Simulation summary

Within PBEsol on HSE06 geometries, a pair made of O-site C and Hf-site Sc in monoclinic hafnium dioxide (No. 14) (charge +1, spin 1, on the O site with 3 Hf at a mean 2.08 Å, about C1 symmetry, nucleus: O with 4 Hf at 2.11 to 2.26 Å, 2.56 Å from the atom with the most spin) (remark: the ground state is unsure; the sign means little, as η is near 1) is found to have a quadrupole coupling eQVzz/h of ¹⁷O of -0.96 MHz. A pair made of O-site F and Al-site Ge in alpha-aluminium oxide (No. 167) (charge +1, spin 1/2, about C1 symmetry, nucleus: O with 1 Ge at 1.88 Å and 3 Al at 1.89 to 2.05 Å, 1.88 Å from the atom with the most spin) was studied in r²SCAN on HSE06 geometries (remark: this charge is never the stable one; the sign means little, as η is near 1), where its quadrupole coupling eQVzz/h of ¹⁷O equals 2.93 MHz. A pair made of Zr-site Ga and Zr-site Ta in m-zirconium oxide (charge +1, spin 1/2, about C1 symmetry, nucleus: O with 3 Zr at 2.04 to 2.19 Å, 2.74 Å from the atom with the most spin) was studied in r²SCAN on HSE06 geometries (remark: a lower, rearranged state exists; the sign means little, as η is near 1), where its quadrupole coupling eQVzz/h of ¹⁷O equals 1.22 MHz. A pair made of Mg-site Li and O-site N in rock-salt magnesia (charge -1, spin 1/2, about C4v symmetry, nucleus: O with 6 Mg at 2.07 to 2.13 Å, 3.01 Å from the atom with the most spin, mean of 4 alike) was studied in r²SCAN on HSE06 geometries, where its quadrupole coupling eQVzz/h of ¹⁷O equals 0.36 MHz and its net spin on the atom (in its Voronoi cell) equals -0.002 electrons. Within r²SCAN on HSE06 geometries, a pair made of Si-site Al and Si-site P in zirconium orthosilicate (ZrSiO4) (No. 141) (charge +1, spin 1/2, about Cs symmetry, nucleus: O with 1 Si at 1.63 Å and 2 Zr at 2.12 to 2.31 Å, 2.79 Å from the atom with the most spin, mean of 2 alike) is found to have a quadrupole coupling eQVzz/h of ¹⁷O of 2.54 MHz and a net spin on the atom (in its Voronoi cell) of 0.042 electrons. Ca on Ga's site next to In on Ga's site in β-Ga2O3 (C2/m) (charge 0, spin 1/2, on the Ga site with 6 O at a mean 2.00 Å and the Ga site with 6 O at a mean 2.00 Å, about C1 symmetry, nucleus: O with 3 Ga at 1.86 to 1.95 Å, 2.76 Å from the atom with the most spin) was studied in r²SCAN on HSE06 geometries, where its quadrupole coupling eQVzz/h of ¹⁷O equals 6.13 MHz and its net spin on the atom (in its Voronoi cell) equals 0.058 electrons. A pair made of O-site F and Ge-site Y in hexagonal germanium oxide (charge -1, spin 1/2, about C1 symmetry, nucleus: O with 2 Ge at 1.73 to 1.78 Å, 1.78 Å from the atom with the most spin) was studied in r²SCAN on HSE06 geometries (remark: this charge is never the stable one), where its quadrupole coupling eQVzz/h of ¹⁷O equals -7.36 MHz and its net spin on the atom (in its Voronoi cell) equals 0.052 electrons. A pair made of Zn-site Li and Zn-site Mg in wurtzite zinc(II) oxide (No. 186) (charge 0, spin 1/2, about Cs symmetry, nucleus: O with 1 Li at 1.88 Å and 3 Zn at 1.94 to 1.95 Å, 3.41 Å from the atom with the most spin, mean of 2 alike) was studied in r²SCAN on HSE06 geometries, where its quadrupole coupling eQVzz/h of ¹⁷O equals 2.88 MHz and its net spin on the atom (in its Voronoi cell) equals 0.025 electrons. A pair made of O-site N and Zr-site Y in HZO (HfZrO4) (No. 7) (polar orthorhombic phase, Hf and Zr in alternate (001) planes, charge +1, spin 1/2, on the O site with 2 Hf and 1 Zr at a mean 2.11 Å, about C1 symmetry, nucleus: O with 2 Hf at 2.06 to 2.24 Å, 1 Zr at 2.15 Å and 1 Y at 2.34 Å, 2.77 Å from the atom with the most spin) was studied in r²SCAN on HSE06 geometries, where its quadrupole coupling eQVzz/h of ¹⁷O equals 1.26 MHz and its net spin on the atom (in its Voronoi cell) equals 0.010 electrons. A pair made of In-site Ga and O-site N in cubic indium sesquioxide (charge 0, spin 1/2, on the In site with 6 O at a mean 2.19 Å, about C1 symmetry, nucleus: O with 3 In at 2.10 to 2.20 Å and 1 Ga at 2.25 Å, 2.69 Å from the atom with the most spin) was studied in r²SCAN on HSE06 geometries, where its quadrupole coupling eQVzz/h of ¹⁷O equals -2.38 MHz and its net spin on the atom (in its Voronoi cell) equals 0.076 electrons. Within PBEsol on HSE06 geometries, F on O's site next to a vacancy of O in HfSiO4 (I41/amd) (charge 0, spin 1/2, about Cs symmetry, nucleus: O with 1 Si at 1.63 Å and 2 Hf at 2.12 to 2.25 Å, 3.03 Å from the atom with the most spin, mean of 2 alike) (remark: this charge is never the stable one; the sign means little, as η is near 1) is found to have a quadrupole coupling eQVzz/h of ¹⁷O of -2.57 MHz. Within DFT-HSE06, Ti-site Y in rutile titania (charge 0, spin 1/2, about C1 symmetry, nucleus: O with 3 Ti at 1.92 to 2.05 Å, 2.75 Å from the atom with the most spin) (remark: the sign means little, as η is near 1) is found to have a quadrupole coupling eQVzz/h of ¹⁷O of 1.74 MHz and a field-gradient asymmetry η of 0.91. Within PBEsol on HSE06 geometries, N on O's site next to Zn on Sn's site in rutile SnO2 (P42/mnm) (charge -2, spin 1/2, about C2v symmetry, nucleus: O with 2 Sn at 1.98 to 2.00 Å and 1 Zn at 2.14 Å, 2.95 Å from the atom with the most spin, mean of 4 alike) (remark: the sign means little, as η is near 1) is found to have a quadrupole coupling eQVzz/h of ¹⁷O of 5.74 MHz. Within r²SCAN on HSE06 geometries, Si-site Bi in alpha-quartz silicon dioxide (No. 154) (charge 0, spin 1/2, about C1 symmetry, nucleus: O with 2 Si at 1.59 to 1.60 Å, 2.54 Å from the atom with the most spin) is found to have a quadrupole coupling eQVzz/h of ¹⁷O of -4.89 MHz and a net spin on the atom (in its Voronoi cell) of 0.016 electrons. Within DFT-HSE06, Y-site Zn in cubic yttrium(III) oxide (No. 206) (charge +1, spin 1, on the Y site with 6 O at a mean 2.28 Å, about C2 symmetry, nucleus: O with 4 Y at 2.24 to 2.38 Å, 2.8 Å from the atom with the most spin, mean of 2 alike) (remark: a lower, rearranged state exists; the sign means little, as η is near 1) is found to have a quadrupole coupling eQVzz/h of ¹⁷O of -1.13 MHz and a field-gradient asymmetry η of 0.99.